DFT results

According to DFT (PBEsol), ordered Mg0.5Zn0.5Se (space group P-4m2) (+1.5% shear strain between [100] and [001]) (remark: without LO-TO splitting) has a highest-frequency Γ mode without LO–TO splitting of 303 cm⁻¹.
According to DFT (PBEsol), MgHg6Se5Te2 (space group R3m) (-1.6% biaxial strain in the (0001) plane) has an average volume per atom of 29.6 A^3/atom.
At the HSE06 hybrid DFT level, Ga2AlP2As (space group Imm2) (+3% biaxial strain in the (010) plane, other dimensions held) shows a calculated bandgap of 2.05 eV.
According to DFT (PBEsol), AuAg4 (space group I4/m) has a bulk elastic modulus of 130 GPa.
According to DFT (PBEsol), Zn3SSe2 (space group P3m1) has a calculated minimum direct band gap of 1.347 eV.
According to DFT (PBEsol), KLaSTe (space group R3m) has a ΔHf of -1.66 eV per atom.
According to rVV10, Cu2Si2S3O3 (space group Pmm2) has an average volume per atom of 16.6 A^3/atom.
At the optB88-vdW level, AgAl7 (space group P2/m) shows a calculated bandgap of 0.00 eV.
At the DFT-LDA level, Ba4ZrSnO8 (space group Cmmm) shows a ΔHf of -3.19 eV per atom.
According to PET-OMAD-S (machine-learned potential), GeSi3C3Sn (space group Pm) has a minimum optical phonon frequency ω_min at the Γ point (imaginary modes negative) of 98.12 cm⁻¹.
According to HSE06 hybrid DFT, Mn4HgSTe4 (space group R3m) (remark: not the ground state) has an average volume per atom of 31.2 A^3/atom.
According to r2SCAN meta-GGA, CsPdBr3 (space group C2/m) has a distance from bromine to the closest atom in its first coordination shell of 2.425 Å and a maximum first-shell Br–neighbour separation r_max of 2.469 Å.
At the evGW@r²SCAN level, ordered SeIBr0.25Cl0.75 (space group P1) shows a calculated bandgap of 2.62 eV.
According to MACE-MPA-0 (machine-learned potential), TiNbAl (space group P63/mmc) (+2.4% shear strain between [11-20] and [1-100]) has a minimum optical phonon frequency ω_min at the Γ point (imaginary modes negative) of 88.94 cm⁻¹.
At the r2SCAN meta-GGA level, Zr2Nb2Zn (space group I4/mmm) shows an intrinsic resistivity at 300 K of 47.6 μΩ·cm.
At the DFT (PBEsol) level, V2AuC (space group R3m) shows an elastic stiffness c13 of 142.4 GPa, an elastic stiffness c33 of 356.6 GPa, an elastic stiffness c44 of 72.86 GPa, a directionally averaged bare plasma frequency of 3.856 eV, a free-carrier plasma energy in the ab plane of 4.071 eV and an intraband plasma energy for polarisation parallel to the c axis of 3.385 eV.